Simulation summary

silver tetracyanoborate (AgBC₄N₄) (space group P-43m) | DFT-r2SCAN | elastic constant (C11) 38.8 GPa | elastic constant (C12) 35.6 GPa | elastic constant (C44) 4.8 GPa
caesium triborate (CsB₃O₅) (space group P2₁2₁2₁) | DFT-r2SCAN | elastic constant (C44) 31.9 GPa | elastic constant (C55) 23.6 GPa | elastic constant (C66) 20.3 GPa